DFT results

Crystal	Space group	System	Method	Remark	Result
gas-phase reaction ZrCl3(NEt2) → ZrCl2(NEt2) + Cl	-	-	a collision-limit estimate on ωB97M-V//PBE0-D3(BJ)	not checked against measurements	upper-limit estimate of log10(k_∞ / s⁻¹) at T = 200 °C -36.7; upper-limit estimate of log10(k_∞ / s⁻¹) at T = 300 °C -27.3; upper-limit estimate of log10(k_∞ / s⁻¹) at T = 400 °C -20.7
Cu(111) with adsorbed CH2C(O)CHC(O)CO	-	-	rev-vdW-DF2	-	shortest interfacial C–Cu bond, adsorbate C to surface Cu 2.01 Å; shortest interfacial O–Cu bond, adsorbate O to surface Cu 2.00 Å; largest C-C bond length inside the adsorbate 1.55 Å; r_max(C–O), adsorbate-internal bonds 1.30 Å
complex formation equilibrium C2H3N3 + [Zn(H2O)6]²⁺ ⇌ [Zn(C2H3N3)(H2O)5]²⁺ + H2O in aqueous medium	-	ligand, in any protonation state: 1,2,3-triazole	ωB97M-V/C-PCM//B3LYP-D4 with no outer waters	the same calculation in ωB97M-V/SMD missed its lab check	log10 of the association constant at 25 °C 0.6
t-KNbO3(001) (space group P4mm) between TiC(001) electrodes in short circuit	-	16 cation planes thick, ending in NbO2 below and KO above, rock-salt TiC strained to fit the film, abrupt single-domain model, polarized toward the top interface, planes counted from the interface that the polarization points away from	r2SCAN+rVV10	not checked against measurements; the electrode is strained by up to 8.1%	average cation Bader charge in cation layer 1 2.70 e; average cation Bader charge in cation layer 2 0.83 e; average cation Bader charge in cation layer 3 2.86 e; average cation Bader charge in cation layer 4 0.83 e; average cation Bader charge in cation layer 5 2.86 e; average cation Bader charge in cation layer 6 0.83 e
an isolated pair of neutral I and Os atoms	-	lowest electronic state found, head-on collision, by centre-of-mass energy	scalar-relativistic PBE0	not checked against measurements	distance of closest approach r_0 at E = 300 eV 1.015 Å; distance of closest approach r_0 at E = 1000 eV 0.760 Å; distance of closest approach r_0 at E = 3000 eV 0.560 Å
fluorinated wurtzite ZnO (10-10) surface with an F coverage of 11.9 nm⁻²	-	reaction Zn* + CH3CN(g) → Zn(CH3CN)* at a top Zn atom (originally bonded to 4 F and 1 O), A = 1.34 nm² per surface cell	ωB97M-V//r2SCAN+rVV10	not checked against measurements; the surface is metastable, as it has a lower form	reaction energy ΔE for taking up the ligand -0.93 eV
AlMe2Cl adsorbed on GaAs(100)-(2×2), ending in As dimers with one H each	-	coverage 0.78 per nm², intact	HSE06-D3//r2SCAN+rVV10	not checked against measurements; counts from the monomer, though the vapour can be largely dimers	E_ads (negative for stable adsorption) -1.36 eV
gas-phase ion-pair dissociation e⁻ + CoCl2(C2H4) → CoCl(C2H4)⁺ + Cl⁻ + e⁻	-	-	CCSD(T)//ωB97X-D3(BJ)	not checked against measurements	thermochemical threshold at 0 K 7.72 eV
HfO2 in the polar orthorhombic Pca2_1 structure with Al replacing 6.25% and Ce replacing 3.12% of the cations, charge-balanced by vacancies on 1.56% of the O sites	-	σ = 0, single SQS configuration, Hf29Al2CeO63	DFT-LDA	-	average clamped static dielectric constant 23.1; clamped static relative permittivity along a (long axis) 19.7; κ along b (static, fixed strain) 24.8; static relative permittivity ε_r along the polar c-axis at constant strain 24.7
gaseous [Al(tBu)3]2	-	-	PBE0-D3(BJ)	-	Al-C internuclear separation (center-ligand) 2.010 Å; q_IAO of the central Al 0.97 e; net atomic charge of the central aluminum atom by Bader partitioning 2.25 e; M···M distance (M = central atom) 4.848 Å
amorphous HfO2 surface bearing 6.7 OH per square nanometre	-	etch step HF(g) → F (on 1 Hf) + H (on 1 O) (HF splitting its H-F bond, starting over Hf and O), A = 1.19 nm² per surface cell	r2SCAN+rVV10	one patch of a glass that a learned potential made	r(F-H) at the TS, bond broken 1.03 Å; lower bound on the imaginary frequency of the transition state 81 1/cm
amorphous InGaZnO4	-	In atom (bonded to 6 O; 2.30 Å from the defect) at an O vacancy (charge 0; the missing O was bonded to 1 In and 2 Ga; nearest metals Ga at 1.6 Å, Ga at 1.8 Å, In at 2.3 Å, Zn at 2.9 Å and Zn at 3.0 Å)	HSE06 on r2SCAN geometries	such values missed their lab check, which had only other elements; a learned potential made the glass; the sign means little, as η is near 1	¹¹⁵In quadrupolar coupling constant C_Q -200 MHz
O vacancy near the SiO2/4H-SiC interface on the polar basal-plane faces	-	5.2 Å into the amorphous SiO2 from interface 1, the Si face, (0001), of 4H-SiC against SiO2, total charge 0, reaction: Si-Si + H2O → Si-OH + H-Si	HSE06 + transition-state theory with a kT/h prefactor	one path at one site in one model; not checked against measurements	common logarithm of the forward rate coefficient in s⁻¹, with zero-point correction, at 125 °C -1.2; common logarithm of the forward rate coefficient in s⁻¹, with zero-point correction, at 400 °C 4.8; log10 k_r (s⁻¹, ZPE-corrected, T = 125 °C) -26.8; log10 k_r (s⁻¹, ZPE-corrected, T = 400 °C) -10.3
gallium-doped Hf0.5Zr0.5O2 in the polar Pca2_1 phase, Ga on 6.25% of cation sites with compensating V_O on 1.56% of O sites	-	(001) epitaxial film, biaxial strain of -2%, alloy modelled by one Hf15Zr15Ga2O63 SQS, spatially uniform switching where the spacer layers turn polar and the polar layers turn into spacers	r2SCAN meta-GGA	the same calculation in r2SCAN+rVV10 missed its lab check; real films switch at far lower fields	intrinsic coercive field from the maximum slope of the switching path, forward 8.7 MV/cm; intrinsic coercive field from the maximum slope of the switching path, backward 6.7 MV/cm
process H2O2 + GeF(OH)3 → HF + Ge(OH)3(OOH) in the aqueous phase	-	1 M in pure H2O, no dissociation, no explicit solvent waters	ωB97M-V/C-PCM//B3LYP-D4	checked against only a few measurements	change in Gibbs energy on reaction at 25 °C 39.5 kJ mol⁻¹
titanium monosilicide	Pnma, orthorhombic	-	r2SCAN meta-GGA	not checked against measurements	bulk ballistic G/A along [010] (T = 300 K) 0.251 ×10¹⁵ S/m²
a Si dangling bond (backed by three N) with Al in place of the Si near the interface of SiO2 on Si3N4	-	2.0 Å into the amorphous Si3N4 from interface 1	TASK	one site in one model; the glass itself may hold the carrier; the same calculation in HSE06 missed its lab check	ε(-1/-3) − E_VBM, a-Si3N4 3.86 eV
the gas-phase dissociative electron attachment e⁻ + GeH2(SiH3) → GeH2⁻ + SiH3	-	-	PBE0-D3(BJ)//ωB97X-D3(BJ)	not checked against measurements	thermochemical threshold at 0 K 1.00 eV
gas-phase silylation Ru(CH3)Cp(CO)2 + Si2H6 → Ru(SiH3)Cp(CO)2 + SiH3CH3	-	-	ωB97X-D3(BJ)	-	S(products) − S(reactants) at 298 K and 1 bar -4.0 J/(mol K); change in zero-point energy on reaction 2.7 kJ mol⁻¹
reaction 3 IrCp(CO)2(g) + 5 SiH3CH3(g) → Ir3Si5(s) + 3 CpH(g) + 5/2 C2H4(g) + 6 CO(g) + 17/2 H2(g)	-	-	ωB97M(2) with measured sublimation enthalpies and rev-vdW-DF2's formation energy of the solid	the same calculation in ωB97M-V missed its lab check	ΔH_r at 298 K 3.47 eV
a-InGaO (In:Ga = 1:5)	-	Ga atom (neighbours O at 1.84, 1.88, 1.89, 2.00 and 2.24 Å; nearest metal Ga at 2.92 Å; 2.05 Å from the defect) at an O vacancy (charge +1; the missing O was bonded to 2 In and 2 Ga; nearest metals Ga at 2.1 Å, In at 2.2 Å, In at 2.2 Å, Ga at 2.6 Å and Ga at 3.1 Å)	LAK on r2SCAN geometries	not checked against measurements; a learned potential made the glass; the isotropic part lacks core polarization; this form is never the stable one in HSE06	A_iso(⁶⁹Ga) 79.0 MHz; ⁶⁹Ga hyperfine tensor principal component with the smallest absolute value 70.0 MHz; intermediate-magnitude ⁶⁹Ga A-tensor principal component 72.0 MHz; largest-magnitude principal component of the gallium-69 hyperfine interaction 95.0 MHz
isolated neutral Zn–Rh diatomic system	-	lowest electronic state found, head-on collision, vs. center-of-mass energy	scalar-relativistic MP2	not checked against measurements	distance of closest approach r_0 at E = 1 eV 1.826 Å; distance of closest approach r_0 at E = 3 eV 1.726 Å; distance of closest approach r_0 at E = 10 eV 1.545 Å; distance of closest approach r_0 at E = 30 eV 1.324 Å; distance of closest approach r_0 at E = 100 eV 1.067 Å; distance of closest approach r_0 at E = 300 eV 0.834 Å
a-InGaZnO (In:Ga:Zn = 2:2:1)	-	O atom (bonded to 3 In and 1 Ga; 2.94 Å from the defect) at interstitial H (charge +1; as a hydroxyl; nearest metals Ga at 2.3 Å, Ga at 2.5 Å, Ga at 2.5 Å, In at 2.6 Å and Zn at 3.0 Å)	HSE06 on r2SCAN geometries	such values missed their lab check; a learned potential made the glass	¹⁷O quadrupole coupling C_Q (eQV_zz/h) 2.84 MHz
a-InGaZnO (In:Ga:Zn = 2:1:2)	-	In atom (with a share of the trapped electrons; neighbours O at 2.18, 2.21, 2.21, 2.34 and 2.36 Å; nearest metal In at 2.90 Å; 2.64 Å from the defect) at interstitial H (charge -1; as a hydroxyl; nearest metals In at 2.6 Å, In at 2.6 Å, Zn at 2.7 Å, Zn at 2.8 Å and Zn at 3.0 Å)	r2SCAN meta-GGA	a learned potential made the glass; it may ionize in a larger cell; metals trap two of the electrons, and in HSE06 such forms are almost never as stable as charge +1; includes a lasting rearrangement of the glass	gain ΔN_s in sphere-integrated s-state occupation, referenced to the same atom in the defect-free system 0.08